DFT results

Crystal	Space group	System	Theory	Remark	Result
LaAgOSe	P4/nmm	(101) slab, 11.2 Å film	LDA	-	electron affinity 2.4 eV
RuNiCu	P3m1	neutral Ni_Cu defect, 27-atom cell	r2SCAN	-	density of states within about 0.4 eV of the Fermi level 1.181 states/eV per atom
Hf2TiGe2	P4/mbm	-	r2SCAN	-	lattice constant a 6.908 Å; lattice constant c 3.752 Å
ZrSeTe	Cm	As_Te defect (site 1 of 4), 1 in 12	r²SCAN+D3(BJ)	-	density of states within about 0.4 eV of the Fermi level 0.167 states/eV per atom
PdNi3B2	Fmm2	neutral Vac_Pd defect, 36-atom cell	r²SCAN-L	-	density of states within about 0.4 eV of the Fermi level 0.616 states/eV per atom
Sb3Se2	R-3m	-	r²SCAN+D3(BJ)	-	density of states within about 0.4 eV of the Fermi level 0.471 states/eV per atom
NbRhNi	Amm2	(100) slab, 5.8 Å film	r²SCAN+rVV10	-	work function 4.4 eV
Sc2HfZn6	P6/mmm	(10-10) slab, 12.9 Å film	HSE06	-	calculated band gap 0.0 eV
Ta6Mo	-	(10-11)-oriented film, about 8 Å thick ({653} on the underlying cubic axes), with Hf for the outermost Ta	PBEsol	-	work function 3.7 eV
CuAl2Se3I	Cm	(010) slab, 9.7 Å film	PET-OMat-S+D3(BJ) (machine-learned potential)	-	surface energy 0.6 J/m²
BaZnGa2Al	I-4m2	neutral Vac_Ba defect, 25-atom cell, from the pure elements	SOGGA	doubtful: it includes the strain energy of another functional's geometry	formation energy 3.8 eV
Sr2TeH2	C2/m	-	PET-OMat-S (machine-learned potential)	-	volume 23 Å³ per atom
TiTa2NbMo4	R-3m	-	PBEsol	-	bulk modulus 227 GPa
TaGa2Al	-	(100)-oriented film, about 11 Å thick ({110} on the underlying tetragonal axes), with Sn for the outermost Al	HISS	-	work function 4.7 eV
1T'-TaTe2	-	-	LDA	doubtful: it includes the strain energy of another functional's geometry	formation energy -0.4 eV per atom
Hf2NbSnS8	P2/m	-	PBEsol+DMFT	-	largest lasting moment of a d shell in the paramagnet 0.251 μB; largest instantaneous moment of a d shell 1.672 μB; mass enhancement of the quasiparticles 1.118
SrCa2LaNi8	R3m	-	r2SCAN	-	volume 16 Å³ per atom
Hf2ZrRhAu2Al3	Amm2	neutral Hf_Au defect, 36-atom cell, from the pure elements	r2SCAN	-	formation energy 3.6 eV
sulvanite-type Cu3VSe4	-	Zn_Cu defect, 1 in 12	LDA	doubtful	net spin moment of the cell 0.000 μB; largest spin moment on one atom 0.000 μB
In4P2AsSb	P3m1	(11-20) surface, 8.6 Å film	HISS	-	calculated smallest direct gap 1.918 eV
RuCoGaGe	F-43m	(110) slab, 4.2 Å film	PBEsol+SOC	doubtful: it includes the strain energy of another functional's geometry	surface energy 1.6 J/m²
ZrAgAl	P63/mmc	(11-20) slab, 4.5 Å film	r²SCAN+rVV10	-	work function 4.4 eV
Rh2CuAl8	C2/m	neutral Cu-on-Rh antisite, 33-atom cell, from the pure elements	PET-OMAD-S (machine-learned potential)	-	formation energy 2.2 eV
Na4LiSbO5	Cm	-	HSE06	-	formation energy -1.6 eV per atom